Computed values

With rev-vdW-DF2, we obtain for the band of the Si-H stretch of SiH bonded to four Si (one mode per cell) at the reacting site after the step PH3(g) → PH2* + H* (at an adatom and the nearest rest atom (bare Si and bare Si)) on clean Si(111)-2×2 with adatoms (1.5 nm² cell) (remark: the product may have lower forms) a mean length of the stretching bonds of 1.509 Å. With PBEsol, we obtain for the band of the Si-O stretch of O bonded to Hf and Si (mixed with the bend of OH bonded to Hf and Si; one mode per cell) at the reacting site after the step O-HfCl3* + N2H4 → O-HfCl2(NHNH2)* + HCl (earlier: HfCl4 binds at O-H and loses Cl as HCl) on low-cristobalite SiO2(101) (single-silanol coverage: 4.9 nm⁻²) (cell area 1.6 nm²) (remark: the product may have lower forms) a mean length of the stretching bonds of 1.617 Å.